(110) twin boundary in monoclinic HfO₂ with Y substituted on a Hf site, defect charge -1, 1 atom per 1.15 nm² of GB plane
functional: hybrid DFT (HSE06)
remark: not checked against measurements; no finite-size charge correction
min E_seg vs. substitutional solute in bulk HfO₂ (E_seg < 0: segregation favored): -0.45 eV